With r2SCAN+D3(BJ), we obtain for an isolated sheet of HgTeCl [P-1, No. 2] (layer count 2) a hole conductivity effective mass (directional harmonic mean) of 0.298 m_0.
With r²SCAN, we obtain for a (10-10) slab of Hf2TlC MAX phase (14.3-Å-thick slab) a mean nearest-neighbor separation of 2.453 Å, an extent of the slab's atomic coordinates along the surface normal of 13.75 Å and a shortest interatomic distance of 2.162 Å.
With LDA, we obtain for an isolated sheet of HfSn2S3Se3 [R3, No. 146] (1L nanosheet) (remark: doubtful: it includes the strain energy of another functional's geometry) a formation energy from the elements of -0.67 eV per atom.
With r²SCAN, we obtain for a (010) slab of Rb2CaZn2Se4 [C2/m, No. 12] (6.2-Å-thick slab) a specific surface energy of 0.58 J m⁻².
With PET-OMat-S (machine-learned potential), we obtain for FeCo5Ni12 [Cmmm, No. 65] a formation energy from the elements of -0.02 eV per atom.
Calculations on a (110) slab of Ba2CdAsBi [Cmc21, No. 36] (9.1-Å-thick slab) with LDA yield an ionization potential (IP) of 2.37 eV.
Calculations on Pt3Cu5 [R-3m, No. 166] with r²SCAN yield a length of lattice vector a of 5.365 Å and a c-axis lattice parameter of 12.68 Å.
With SevenNet-0 (machine-learned potential), we obtain for La4CoBi2 [Cmmm] a volume of 30.8 Å3/atom.
With PBEsol+D3(BJ), we obtain for a (010) slab of Ag2SnTe3 [Fdd2, No. 43] (13.5-Å-thick slab) a calculated smallest valence-to-conduction band gap at the same k-point of 0.438 eV.
With r²SCAN, we obtain for V substituting for Cr (6-fold site) in Cr3AgO8 [P-1] (1 in 9) a substitution energy of -0.80 eV.
With WC, we obtain for Mg at the Zn position (next to 6 Cu and 8 Zn) in Cu4Zn3 [I4/mmm, No. 139] (site fraction 1/15) a near-Fermi-level density of states (DOS, window half-width ≈ 0.4 eV) of 0.260 states/eV per atom.
Calculations on a (101) slab of Ta5Mo4 [I4/mmm, No. 139] (12.1-Å-thick slab) with MGGAC yield a near-Fermi-level density of states (DOS, window half-width ≈ 0.2 eV) of 0.785 states/eV per atom.
With HSEsol, we obtain for Ni at the Al position in Sr3Al2As4 [C2/c, No. 15] (site fraction 1/8) (remark: doubtful) a calculated width of the largest electronic gap close to EF of 0.436 eV.
Calculations on an isolated sheet of Zr3S2Se4 [C2/m, No. 12] (layer count 3) with rVV10 yield a cleavage energy Ecl of 0.41 J m⁻².
With OFR2, we obtain for HfPdCu [I4mm, No. 107] (remark: doubtful: it includes the strain energy of another functional's geometry) a formation energy from the elements of -0.54 eV per atom.
With MACE-MPA-0 (machine-learned potential), we obtain for Pb at the Si position in Sc3SiC [Pm-3m, No. 221] (site fraction 1/8) a substitution energy of 0.04 eV.